r2SCAN on r2SCAN+rVV10 geometries gives a C atom (bonded to H and 2 C; one of 2 alike) of intact adsorbed aniline on bare 4H-SiC(11-20) (coverage 0.93 per nm²) a ground-state QTAIM charge of C of -0.10 e, a C Bader charge (core-hole state, incl. hole charge) of -1.23 e, a Bader electron gain ΔN of the adsorbate in response to core ionization (overestimates the transferred charge) of 0.38 and a spread of the C 1s initial-state shifts across like atoms (highest minus lowest) of 0.12 eV.
r2SCAN+rVV10 gives the band of the Mo-Cl stretch of Cl bonded to Mo (mixed with the Mo-O stretch of OH bonded to Mo and Si; 2 modes per cell) at the reacting site before the step O-H* + O-MoCl4* → (O)2MoCl3* + HCl (earlier: MoCl5 binds at O-H and loses Cl as HCl) on amorphous SiO2 with 4.1 OH/nm² (simulation cell of 1.5 nm²) (remark: not checked against measurements; one small patch, and a learned potential made the glass; less sure, as it couples to atoms that were held) an infrared band strength per cell for out-of-plane polarisation of 75 km/mol.